Calculations on the initial uptake of bis(cyclopentadienyl)ruthenium with no inhibitor on bare Ru(0001) versus amorphous Si2N2O with 1.7 NH2, 3.4 OH and 3.4 NH per nm² (precursor at 10 Pa) with transition-state theory on rev-vdW-DF2//r2SCAN+rVV10 (no better than guessing on published processes) (remark: this method missed its lab check on sticking probabilities; first steps on ideal surfaces, not a film's selectivity; one patch of a glass that a learned potential made; the slab has a lower form; this approach missed its lab check on selectivity; uptake on Ru(0001) may be too high) yield a base-10 logarithm of the uptake rate on Ru(0001) relative to Si₂N₂O at 250 °C of 20.1 and a base-10 logarithm of the uptake rate on Ru(0001) relative to Si₂N₂O at 350 °C of 16.8.